{"compound": "SiC3", "space_group": "P-4m2", "method": "PBE", "remark": "doubtful: it includes the strain energy of another functional's geometry", "alloy formation energy referenced to the Fd-3m phases of carbon and silicon [meV per atom]": 435.5}
{"compound": "Si3C5", "space_group": "P-43m", "method": "PET-OMat-S (machine-learned potential)", "alloy formation energy referenced to the Fd-3m phases of carbon and silicon [meV per atom]": 151.2}
{"compound": "Si3C", "space_group": "P-4m2", "method": "PBEsol", "remark": "doubtful: the cell and its end members may not have kept one structure", "alloy formation energy referenced to the Fd-3m phases of carbon and silicon [meV per atom]": 244.1}
{"compound": "Si5C3", "space_group": "P-43m", "method": "PBE", "remark": "doubtful: it includes the strain energy of another functional's geometry", "alloy formation energy referenced to the Fd-3m phases of carbon and silicon [meV per atom]": 159.4}
{"compound": "3C-SiC", "space_group": "F-43m", "method": "PBE", "remark": "doubtful: it includes the strain energy of another functional's geometry", "alloy formation energy referenced to the Fd-3m phases of carbon and silicon [meV per atom]": -186.1}